DFT results

Cu2Te2O5Br2 in P-4 | r2SCAN+U | ΔE_f -0.92 eV per atom
Ca2Ni3PdSb4 in P-4m2 | r2SCAN meta-GGA | reflectance at a wavelength of 450 nm 37 % | reflectance at a wavelength of 550 nm 39 % | reflectance at a wavelength of 633 nm 51 % | reflectance at a wavelength of 650 nm 53 %
Fe3Ni4Zn in Pmmm | r2SCAN meta-GGA | volume-specific absorption cross-section σ_abs/V of a small sphere in H₂O (400–700 nm) 14 μm²/μm³ | volume-specific absorption cross-section σ_abs/V of a small sphere in H₂O (700–1350 nm) 4.7 μm²/μm³
Ag2PbAlF8 in P-1 | HSE06 hybrid DFT | theoretical E_g 0.70 eV
CaIr4Sn6 in I-42m | r2SCAN meta-GGA | L* (CIELAB colour) 74 | a* coordinate in CIELAB color space -5 | b* coordinate in CIELAB colour space -1 | C* (CIELAB color) 5
Rb2HgO2 in I4/mmm | r2SCAN meta-GGA | energy separation between the two highest valence bands 0.00 eV
YHf2Pt2 in I4/mmm | r2SCAN meta-GGA | L* (CIELAB colour) 73 | a* coordinate in CIELAB color space -2 | b* coordinate in CIELAB colour space 9 | C* (CIELAB color) 9
Mg4RhGa in I4/mcm | r2SCAN meta-GGA | magnesium electric field gradient (V_zz) 2.11 ×10²¹ V/m² | EFG asymmetry parameter η at the Mg site 0.73 | magnitude of e²qQ/h at the Mg site 10.1 MHz | highest zero-field quadrupole resonance frequency of the Mg nuclei 2.80 MHz | rhodium electric field gradient (V_zz) -1.72 ×10²¹ V/m² | EFG asymmetry parameter η at the Rh site 0.00
Ni12SiAs3 in P4/mmm | r2SCAN meta-GGA | silicon electric field gradient (V_zz) -0.60 ×10²¹ V/m² | EFG asymmetry parameter η at the Si site 0.00
SbSCl9 in R-3m | r2SCAN+rVV10 | energy separation between the two highest valence bands 0.01 eV
Pt2TaGa in P4/mmm | r2SCAN meta-GGA | real dielectric function ε_1(633 nm) -3.8 | absorptive part ε_2 of the complex permittivity for 633 nm light 17
Ti3Nb in Amm2 | r2SCAN meta-GGA | Ti 3d partial density of states at the Fermi level per eV per Ti atom 1.04 | Nb 4d partial density of states at the Fermi level per eV per Nb atom 0.89
Mg2NbIn4 in I4/mmm | r2SCAN meta-GGA | niobium 4d occupation number per atom 4.8 | centre of gravity of the occupied Nb 4d states with respect to the Fermi energy -2.11 eV | indium 5s occupation number per atom 1.2 | centre of gravity of the occupied In 5s states with respect to the Fermi energy -6.20 eV | indium 5p occupation number per atom 2.4 | centre of gravity of the occupied In 5p states with respect to the Fermi energy -3.32 eV
Sc6CoRh5 in Cmmm | r2SCAN meta-GGA | rigidity modulus 64.5 GPa | Young's modulus of elasticity 168 GPa | Poisson's ratio 0.30 | ρ_calc 7.11 g/cc | B 141 GPa | universal anisotropy 0.05
HgTe (mercury telluride) in Pnma | r2SCAN+rVV10 shifted to the HSE06 gap | theoretical absorption edge offset above E_g 0.21 eV | absorption threshold for vertical transitions at α = 10 μm⁻¹ 1.66 eV | optical absorption coefficient for vertical transitions at a wavelength of 589 nm 22 per μm | photovoltaic efficiency limit of a 0.5 μm film from direct optical transitions 21.5 %
LaY5Al4 in P4/mmm | r2SCAN meta-GGA | lanthanum electric field gradient (V_zz) -10.2 ×10²¹ V/m² | EFG asymmetry parameter η at the La site 0.00 | magnitude of e²qQ/h at the La site 51.0 MHz | highest zero-field quadrupole resonance frequency of the La nuclei 10.9 MHz